Computed values

[r²SCAN+rVV10] Si46N32C26H28 model of a-SiCN:H at 21 at% H, reaction Si-H + H2O → Si-OH + H2 of one molecule with one Si-H bond, at one 1.49 Å bond picked for a low transition state and for a low product, with the attacked Si bonded to 1 H and 3 N, and the leaving H to 1 Si, in the product (remark: the glass is a bond-switching model): separation between the Si under attack and the incoming molecule's O = 1.64 Å